Simulation summary

At the HSE06 hybrid DFT level, BaSrZn4O6 [C2/m] (remark: doubtful: it includes the strain energy of another functional's geometry) shows an energy of mixing from SrZn2O3 and BaZn2O3 in the Immm structure of 8.756 meV/atom.